Computed values

Ti5Ta3C4 (space group Cm), neutral C vacancy (next to 1 Ta and 5 Ti), 24-atom cell by r²SCAN+SOC => electronic density of states near the Fermi level (within about 0.4 eV) 0.684 states/eV per atom
Ti (space group P6/mmm) by r²SCAN+rVV10 => electronic density of states near the Fermi level (within about 0.4 eV) 1.009 states/eV per atom
SnInZr₂ (space group #123), thallium dopant on an indium site (TlIn), substitution level 1/8 by LDA => electronic density of states near the Fermi level (within about 0.4 eV) 0.588 states/eV per atom
MgZr3Ti2 (space group P4/mmm) by MS-B86bl => electronic density of states near the Fermi level (within about 0.4 eV) 1.090 states/eV per atom
Ta6TiC7 (space group R-3m), N substituting for C (site 1 of 4), 14.3% N by GGA-PBEsol => electronic density of states near the Fermi level (within about 0.4 eV) 0.324 states/eV per atom
Nb₄TaHfB₈ (space group #12) by LDA => electronic density of states near the Fermi level (within about 0.4 eV) 0.254 states/eV per atom
IrPd3Al4 (space group R3), neutral Al vacancy (next to 6 Al, 1 Ir and 6 Pd), 32-atom cell by BEEF-vdW => electronic density of states near the Fermi level (within about 0.4 eV) 0.398 states/eV per atom
Pt5Ag6 (space group Cm) by rev-vdW-DF2 => electronic density of states near the Fermi level (within about 0.4 eV) 0.565 states/eV per atom
GaZn₃Sr₃ (space group #2) by GGA-PBEsol => electronic density of states near the Fermi level (within about 0.4 eV) 0.689 states/eV per atom
Al₄NiIr₃Y₂ (space group #115), neutral nickel on the yttrium site (NiY), 30-atom supercell by LDA => electronic density of states near the Fermi level (within about 0.4 eV) 0.536 states/eV per atom
Ta3Nb5As3P5 (space group Cm), neutral H interstitial, 32-atom cell by GGA-PBEsol => electronic density of states near the Fermi level (within about 0.4 eV) 0.260 states/eV per atom
A15 AuTi₃ by LDA => electronic density of states near the Fermi level (within about 0.4 eV) 1.045 states/eV per atom
D03 Mn₃Si, tin dopant on a manganese site (SnMn) (next to 8 Mn), substitution level 1/24 by GGA-PBEsol (remark: doubtful) => electronic density of states near the Fermi level (within about 0.4 eV) 0.999 states/eV per atom, spin polarization P close to the Fermi level 64.41 %, total magnetic moment per cell 5.506 Bohr magnetons, largest local magnetic moment (spin contribution) 2.341 Bohr magnetons
HfGa2-type Al₂Ti, chromium dopant on an aluminum site (CrAl) (next to 8 Al and 4 Ti), substitution level 1/16 by GGA-PBEsol => electronic density of states near the Fermi level (within about 0.4 eV) 0.543 states/eV per atom
Ni₃TiSi₄ (space group #6), neutral titanium-site vacancy (VTi), 32-atom supercell by GGA-PBEsol => electronic density of states near the Fermi level (within about 0.4 eV) 0.533 states/eV per atom
CoCa₂C (space group #122), strontium dopant on a calcium site (SrCa), substitution level 1/12 by GGA-PBEsol => electronic density of states near the Fermi level (within about 0.4 eV) 0.609 states/eV per atom
Y8GaGe3Te4 (space group R-3m) by r²SCAN+SOC => electronic density of states near the Fermi level (within about 0.4 eV) 0.392 states/eV per atom
InPd₂O₄ (space group #15) by GGA-PBEsol => electronic density of states near the Fermi level (within about 0.4 eV) 0.357 states/eV per atom
AuPt₂Te₃ (space group #164), selenium dopant on a tellurium site (SeTe), substitution level 1/18 by r²SCAN => electronic density of states near the Fermi level (within about 0.4 eV) 0.366 states/eV per atom
Al₅Ni₂Zr (space group #12), hafnium dopant on a zirconium site (HfZr), substitution level 1/4 by GGA-PBEsol (remark: doubtful) => electronic density of states near the Fermi level (within about 0.4 eV) 0.300 states/eV per atom
Sr₄Sb₃ (space group #220), neutral antimony on the strontium site (SbSr), 28-atom supercell by r²SCAN => electronic density of states near the Fermi level (within about 0.4 eV) 0.583 states/eV per atom
GaRhLa (space group #194) by HSE => electronic density of states near the Fermi level (within about 0.4 eV) 0.590 states/eV per atom
Al₃Rh₂Fe (space group #123) by LAK => electronic density of states near the Fermi level (within about 0.4 eV) 0.345 states/eV per atom
SrMgAu2Ga2 (space group P-3m1), Sn substituting for Mg, 1 in 9 by r²SCAN => electronic density of states near the Fermi level (within about 0.4 eV) 0.362 states/eV per atom
TaW5Mo2 (space group Pbam), neutral W vacancy (site 1 of 3), 32-atom cell by HISS => electronic density of states near the Fermi level (within about 0.4 eV) 0.391 states/eV per atom
IrBa₂O₆ (space group #186), iron dopant on an iridium site (FeIr), substitution level 1/4 by HSE => electronic density of states near the Fermi level (within about 0.4 eV) 0.212 states/eV per atom, spin polarization P close to the Fermi level -35.13 %, total magnetic moment per cell 5.261 Bohr magnetons, largest local magnetic moment (spin contribution) 2.236 Bohr magnetons
NiPtY₂C (space group #123) by HSE => electronic density of states near the Fermi level (within about 0.4 eV) 0.374 states/eV per atom
Ni₃Pd₂PtMnFe (space group #6) by r²SCAN => electronic density of states near the Fermi level (within about 0.4 eV) 0.728 states/eV per atom, spin polarization P close to the Fermi level -56.92 %, VRH shear modulus G 79.37 GPa, Hill Young's modulus E_H 208.2 GPa, largest local magnetic moment (spin contribution) 3.883 Bohr magnetons, ΔE_mix vs. P2/m FePt₂Pd₂Ni₃ and P2/m FeMn₂Pd₂Ni₃ 7.538 meV atom⁻¹
GaSc₅Te₄ (space group #87), neutral scandium-site vacancy (VSc) (next to 1 Ga and 5 Te), 30-atom supercell by HSE => electronic density of states near the Fermi level (within about 0.4 eV) 0.296 states/eV per atom
Zr₅Te₆ (space group #164), iodine dopant on a tellurium site (ITe) (site 1 of 3), substitution level 1/18 by LDA => electronic density of states near the Fermi level (within about 0.4 eV) 0.652 states/eV per atom
skutterudite Ru₄SrSb₁₂, bismuth dopant on an antimony site (BiSb), substitution level 1/24 by r²SCAN+D3(BJ)-ATM => electronic density of states near the Fermi level (within about 0.4 eV) 0.631 states/eV per atom
CoCeGe₃ (space group #107) by r²SCAN+SOC => electronic density of states near the Fermi level (within about 0.4 eV) 1.636 states/eV per atom